RuAgCo₂Al₄ (No. 139) by DFT-r2SCAN → C33 238.4 GPa, C44 117.6 GPa, Poisson's ratio (Hill) 0.263, longitudinal sound velocity vl (polycrystalline) 6.704 km s⁻¹, polycrystalline transverse sound velocity 3.804 km s⁻¹, Debye temperature from elastic wave velocities 537.8 K
Tl₂SeCl₄Br₂ (No. 139), biaxially strained by +1.5% in the (001) plane by TM → electron effective mass m* 0.55 mₑ
CoPtSe₄ (No. 12) by SOGGA11 (remark: doubtful: it includes the strain energy of another functional's geometry) → total-energy difference E − E(ordered P2/m) 0.503 meV atom⁻¹
NiPtCuAl₃ (No. 25) by DFT-PBEsol → density of states within about 0.2 eV of the Fermi energy 0.432 states/eV per atom
Ga₄B₃N₇ (No. 160) by DFT-HSE06 → C33 652.9 GPa, C44 118.5 GPa, Poisson's ratio (Hill) 0.306, theoretical Vickers hardness (Hv, empirical model) 16.50 GPa, longitudinal sound velocity vl (polycrystalline) 8.502 km s⁻¹, polycrystalline transverse sound velocity 4.492 km s⁻¹
Na5FCl4 (I4/mmm) by DFT-PBEsol → calculated bandgap energy 4.28 eV
CuScS₂ (No. 115) by DFT-PBEsol → E_f -1.17 eV atom⁻¹
HfMoSn₂S₈ (No. 12), biaxially strained by +0.8% in the (001) plane by DFT-r2SCAN → distance from hafnium to the furthest atom in its first coordination sphere 2.552 angstrom, out-of-plane strain ε⊥ for the (001) orientation -0.324 %